First-principles data

crystal, symmetry, case, functional, remark, result
SrCrF6, C2/m, -, r2SCAN+U fit to orders, -, spin-wave bandwidth (total-energy mapping method) 4 meV; Curie–Weiss temperature Θ_CW from exchange parameters fitted to magnetic orderings 8 K; magnon stiffness by total-energy mapping analysis 7 meV Å²
tetragonal BiCuOTe (bismuth copper oxytelluride), "P4/nmm, #129", -, r2SCAN+rVV10, -, E_f -0.64 eV per atom
tetragonal HfTiBi, "I4/mmm, #139", -, r2SCAN, -, E_f -0.18 eV per atom
monoclinic Ta2O4TeI, "Pm, #6", -, r2SCAN, -, atomic volume 19.9 Å³/atom
K2TcO4, I4/mmm, "double counting: following, kelvin: 600", "PBEsol+DMFT at 600 K, paramagnetic", -, "band gap of the paramagnetic state from DMFT 0.0 eV; m*/m_band (DMFT) 1.2; electronic specific heat coefficient γ per formula unit from dynamical mean-field theory 10.4 mJ/(mol K²); maximum persistent local moment μ_loc (one Cartesian component, paramagnetic DMFT) 0.3 μ_B; largest equal-time local moment ⟨m_z²⟩^(1/2) from dynamical mean-field theory (DMFT) 1.69 μ_B"
orthorhombic Na2Si2S5, "Cmcm, #63", "gap: HSE06, wavelength: 589, thickness: 500", "r2SCAN with independent particles and HSE06's gap, where absorption reaches 1 per μm", "by direct transitions alone, 0.20 eV above the indirect gap", photon energy at which the absorption coefficient reaches 1 μm⁻¹ 4.77 eV
tetragonal CuTiCl6, "P-421m, #113", -, r2SCAN+U, the magnetic order is undecided, total magnetic moment per atom 0.12 μB per atom
monoclinic Li2AlMoO4, "Pc, #7", -, r2SCAN+U, -, atomic volume 9.1 Å³/atom